First-principles data

Calculations on AlGeTe (R-3m, No. 166) with the study of doping limits (r²SCAN+rVV10, against HSE06's band edges) yield a VBM-referenced Fermi energy at the hole-doping limit of -0.66 eV.
With the study of doping limits (r²SCAN, against HSE06's band edges), we obtain for AlSiCN (Pmc2₁, No. 26) a VBM-referenced Fermi energy at the hole-doping limit of 0.42 eV and an n-type Fermi-level pinning position below the conduction band edge of 0.662 eV.
Calculations on Sr2TmBiO6 (P21/c) with the study of doping limits (r²SCAN, against HSE06's band edges) yield a VBM-referenced Fermi energy at the hole-doping limit of 1.42 eV and an n-type Fermi-level pinning position below the conduction band edge of 0.68 eV.
With the study of doping limits (r²SCAN+rVV10, against HSE06's band edges), we obtain for Zn₃Al₂Te₆ (C2, No. 5) a VBM-referenced Fermi energy at the hole-doping limit of 0.33 eV and an n-type Fermi-level pinning position below the conduction band edge of 0.84 eV.